[r2SCAN] MnGa (Pm-3m) (remark: without LO-TO splitting): top zone-centre optical mode = 208 cm^-1
[HSE12s] L10 FePt (P4/mmm), uniaxially strained by +2% along [100] (remark: without LO-TO splitting): top zone-centre optical mode = 215 cm^-1
[r2SCAN] LuGa2AlO6 (R-3) (remark: without LO-TO splitting): top zone-centre optical mode = 699 cm^-1
[PBEsol] NiInGe (F-43m) (remark: without LO-TO splitting): top zone-centre optical mode = 197 cm^-1
[PBEsol] ordered Sc0.25Ga0.25Al0.5N (Cmmm), at 16 GPa (remark: without LO-TO splitting): top zone-centre optical mode = 792 cm^-1
[r2SCAN] Sc2HgIn (Fm-3m) (remark: without LO-TO splitting): top zone-centre optical mode = 192 cm^-1
[PBEsol] Na2CuBi (Cmcm) (remark: without LO-TO splitting): top zone-centre optical mode = 223 cm^-1
[PBEsol] Y2Ni2Ga (Immm), -0.75% biaxial strain in the (001) plane (remark: without LO-TO splitting): top zone-centre optical mode = 227 cm^-1